Simulation summary

Calculations on Gd8Lu4Al17Si3O45N3 [P1, #1] (site: Gd1) with PBEsol, at the ground state's structure yield a predicted Ce³⁺ 5d level position below the host CBM of 0.51 eV.